First-principles data

- Sm2PbO [P4/nmm], (001) surface: RPBE adsorption energy of C by RPBE 3.55 eV
- Ba₂MoN₃(010) [Cmce, #64]: RPBE adsorption energy of C by RPBE 2.45 eV
- VFe₃Al₂(0001) [P-3m1, #164]: RPBE adsorption energy of C by RPBE 1.55 eV, adsorption energy of O by RPBE -0.75 eV, adsorption energy of C less that of O by RPBE 2.303 eV
- InAsS [P21/m], (100) surface: RPBE adsorption energy of C by RPBE 4.65 eV
- AcAs5 [P21/m], (100) surface: RPBE adsorption energy of C by RPBE 4.32 eV
- LiMgPdSn [F-43m, #216]: RPBE (remark: +3.83 eV on another face) adsorption energy of C by RPBE 3.626 eV
- Li7NbO6 [R3], (0001) surface: RPBE adsorption energy of C by RPBE 5.27 eV
- Nb₃Mo₃Al₂(10-11) [R32, #155]: RPBE adsorption energy of C by RPBE 1.22 eV
- Ba₅In₂Al₃Sn(0001) [P-6m2, #187]: RPBE adsorption energy of C by RPBE 3.61 eV
- RbPt₄Si₄(100) [I4/m, #87]: RPBE adsorption energy of C by RPBE 2.695 eV, adsorption energy of CH3 by RPBE -0.01 eV, adsorption energy of C less that of CH3 by RPBE 2.71 eV
- WSi(110) [P4/nmm, #129]: RPBE adsorption energy of C by RPBE 1.48 eV, adsorption energy of O by RPBE -0.72 eV, adsorption energy of C less that of O by RPBE 2.20 eV
- Fe₅Co₄(110) [I4/mmm, #139]: RPBE adsorption energy of C by RPBE 1.571 eV, adsorption energy of CH3 by RPBE 0.65 eV, adsorption energy of C less that of CH3 by RPBE 0.92 eV
- Ce₂Ni₅Cu₅(001) [Pmmm, #47], slab: large: RPBE adsorption energy of C by RPBE 2.32 eV, adsorption energy of O by RPBE -2.29 eV, adsorption energy of C less that of O by RPBE 4.616 eV
- SmPt₃S₄(211) [Pm-3n, #223]: RPBE adsorption energy of C by RPBE 3.09 eV
- TiCo₇(111) [Fm-3m, #225]: RPBE adsorption energy of C by RPBE 1.53 eV
- In7AlSb8 [F-43m], (110) surface: RPBE (remark: relaxed again to a volume 9% larger than its try's) adsorption energy of C by RPBE 4.22 eV